Calculated properties

Formula, Space group, Method, Result
CeSbBr6, #12, r2SCAN+rVV10, electron mass within layers 2.7 m_e; electron density of states mass 6.2 m_e; effective density of conduction states at 300 K 3.9e+20 per cm³; distance to the next conduction band of its spin 0.07 eV; distance to the conduction bottom of the other spin 0.59 eV; hole density of states mass 25 m_e
Co2SnTa4Se12, #12, r2SCAN+rVV10, mean Bader charge (Co) 0.23 e; mean Bader charge (Sn) 0.73 e; mean Bader charge (Ta) 1.74 e; mean Bader charge (Se) -0.68 e
CsAsPo2, #166, r2SCAN+rVV10 shifted to the HSE06 gap, refractive index at 589 nm (across c) 4.72; refractive index at 589 nm (along c) 5.14
Ca3LaMg8, R3m, r2SCAN, bulk modulus 33 GPa
K3TeF, #221, r2SCAN+rVV10 shifted to the HSE06 gap, refractive index at long wavelengths 1.89; electronic permittivity 3.59; refractive index at 589 nm 1.98; Abbe number 14; onset of direct absorption at 1 per μm 3.50 eV; theoretical onset above band gap 0.02 eV
CrSn2F6, P-1, r2SCAN+U+rVV10, bulk modulus 24 GPa
HfPt6Sb, P4/mmm, r2SCAN, interband ε2 (0.5 eV) 22; interband ε2 (0.75 eV) 19; interband ε2 (1 eV) 22; interband ε2 (1.25 eV) 23; interband ε2 (1.5 eV) 27; interband ε2 (2 eV) 28
Co6GeSi, #123, r2SCAN, reflectance (450 nm) 44 %; reflectance (550 nm) 64 %; reflectance (633 nm) 56 %; reflectance (650 nm) 55 %